Calculated properties

Compound & System & Theory & Remark & Transition level above valence band of amorphous InGaZn4O7 (+2/+1) [eV] \\
\hline
missing O atom with N added, near the boundary of amorphous Al2O3 on amorphous InGaZn4O7 & 0.2 Å into the amorphous Al2O3 from interface 1 & HSE & one site in one model; includes a wider rearrangement of the stack; this method missed its lab check & 1.25 \\